Computed values

With r²SCAN, we obtain for CaSi$_3$Sr$_4$ [I4/mcm] a root-mean-square Fermi velocity of 1.82 10⁵ m/s, a plasma frequency along a of 0.50 eV, a plasma frequency along b of 0.50 eV and a plasma frequency along c of 0.43 eV.
Calculations on Zn2BeO3 [Cmc21] (temperature: 600, bands: hse06, carriers: electrons, doping: 19) with strained cells' levels (r2SCAN, without spin-orbit coupling) yield an electrons' deformation potential of 4.4 eV.